Computed values

Mg₄H₂O₅ (P-3m1), +0.5% uniaxial strain along [1-100] | PBE+D3(BJ) | average transverse strain: -0.095 %